Calculated properties

compound	space group	theory	density [g/cm³]	mean distance to the nearest neighbour [Å]	lattice constant a [Å]	lattice constant c [Å]	mean distance from the Na site to its 2 nearest neighbours [Å]
InNaO	P4/mmm	PBE	4.851	2.306	3.421	4.498	2.419